Calculated properties

NbBO4 in I41/amd, (112) surface, ending in O over O and NbB, from the bulk band edges | r2SCAN meta-GGA | ionization energy: 8.03 eV
tetragonal TiCaO₃(001) slab in I4/mcm, No. 140, CaO termination above TiO₂, from the bulk band edges | r2SCAN meta-GGA | ionization energy: 4.33 eV
βII-MnLi₂SiO₄(110) slab, Mn termination above O, from the bulk band edges | r2SCAN+U | ionization energy: 4.81 eV
TaCsB₂O₆(110) slab in Pmn2₁, No. 31, O (out of BO₂) termination above BO (out of BO₂) and 2 O, from the bulk band edges | r2SCAN meta-GGA | ionization energy: 6.03 eV
Mg2TaN3 in C2/m, (111) surface, ending in MgTaN2 over N, from the bulk band edges | HSE06 hybrid DFT | ionization energy: 4.66 eV
As₄Se₂S₃(111̄) slab in C2/c, No. 15, Se termination above As, from the bulk band edges | HSE06 hybrid DFT | ionization energy: 5.59 eV
CuLi₂O₂(101) slab in Immm, No. 71, Li termination above O, from the bulk band edges | r2SCAN meta-GGA | ionization energy: 4.66 eV
orthorhombic antiperovskite Ca₃GeO(121) slab in Pnma, No. 62, 4 Ca termination above Ca, from the bulk band edges | HSE06 hybrid DFT (remark: The ionisation energy lies outside the usual range, so it may be wrong) | ionization energy: 1.77 eV
CdHgSeS(112̄0) slab in R3m, No. 160, CdHgSeS termination above CdHgSeS, from the bulk band edges | r2SCAN+rVV10 | ionization energy: 5.56 eV
CuBa₂F₆(110) slab in Cmce, No. 64, F termination above Ba, from the bulk band edges | r2SCAN meta-GGA | ionization energy: 5.17 eV
VSbO₅(111̄) slab in C2/c, No. 15, half a layer of Sb termination above O, from the bulk band edges | HSE06 hybrid DFT | ionization energy: 8.13 eV
Ge₅Si₁₁(100) slab in Cm, No. 8, GeSi₃ termination above GeSi₃, GeSi₃, GeSi₃ and GeSi₃, from the bulk band edges | r2SCAN meta-GGA | ionization energy: 4.88 eV
Sr₂SnO₈H₈(100) slab in P2₁/c, No. 14, H (out of OH) termination above O, H, O (out of OH) and Sr, from the bulk band edges | HSE06 hybrid DFT | ionization energy: 7.25 eV
CdI2-type GeI₂(101̄0) slab, I termination above Ge, from the bulk band edges | HSE06 hybrid DFT | ionization energy: 6.19 eV
Ba2SnS4 in Ama2, (110) surface, ending in S over S and S, from the bulk band edges | r2SCAN+rVV10 | ionization energy: 6.38 eV
K3AuSn4 in Pmmn, (010) surface, ending in K over Sn, from the bulk band edges | r2SCAN meta-GGA | ionization energy: 2.09 eV
Mg₂Ag₂SeO₆(001) slab in C2/m, No. 12, half a layer of Ag termination above 3 O, from the bulk band edges | HSE06 hybrid DFT | ionization energy: 3.88 eV
MgNb2O4 in Pbcm, (011) surface, ending in Nb over 2 O, from the bulk band edges | HSE06 hybrid DFT | ionization energy: 3.58 eV
BiZnSr₂P(100) slab in P2₁/m, No. 11, P termination above Sr, from the bulk band edges | HSE06 hybrid DFT | ionization energy: 3.37 eV
SrAs2O6 in P-31m, (10-10) surface, ending in half a plane of SrO2 over As, from the bulk band edges | r2SCAN meta-GGA | ionization energy: 7.02 eV
AlGaN₂(101̄0) slab in P3m1, No. 156, GaN termination above AlN, from the bulk band edges | HSE06 hybrid DFT | ionization energy: 6.45 eV
Bi₂Ba₅O₁₀(001) slab in Cc, No. 9, half a layer of O termination above Ba and 2 O, from the bulk band edges | r2SCAN meta-GGA | ionization energy: 3.17 eV
C6H4AgN5 in P-1, (011) surface, ending in H over CH, CH, C and CN, from the bulk band edges | HSE06 hybrid DFT | ionization energy: 6.13 eV
FeSbO2F2 in C2/c, (110) surface, ending in half a plane of F over half a plane of Fe, F, half a plane of F and SbO, from the bulk band edges | r2SCAN+U | ionization energy: 7.10 eV
Bi₂CaO₆(0001) slab in P3̄1m, No. 162, half a layer of Ca termination above 3 O, from the bulk band edges | HSE06 hybrid DFT | ionization energy: 7.27 eV
Na2Ir(OH)6 in P-1, (111) surface, ending in 3 H over 3 O, from the bulk band edges | HSE06 hybrid DFT | ionization energy: 4.20 eV
MoTe₂(001) slab in Cmce, No. 64, Te termination above Mo, pattern: 1 of 2 that end so, from the bulk band edges | HSE06 hybrid DFT | ionization energy: 5.15 eV; vs experimental value: MoTe2 (P63/mmc): ionisation energy = 4.9 eV ((0001) face, photoemission)
GdY15O24 in C2, (110) surface, ending in YO2 over O, from the bulk band edges | r2SCAN meta-GGA | ionization energy: 5.16 eV
TaGaSr₂O₆(001) slab in I4/m, No. 87, Sr₂O₂ termination above GaTaO₄, from the bulk band edges | HSE06 hybrid DFT | ionization energy: 4.96 eV
MnTe₂S₆(201̄) slab in C2/m, No. 12, 2 S termination above S, from the bulk band edges | r2SCAN+rVV10 | ionization energy: 5.64 eV
MgNi4O8 in R-3m, (10-11) surface, ending in 2 O over 2 Ni, from the bulk band edges | r2SCAN+U | ionization energy: 7.75 eV
Ag2SbBS4 in Pmn21, (110) surface, ending in BS over S, from the bulk band edges | HSE06 hybrid DFT | ionization energy: 6.06 eV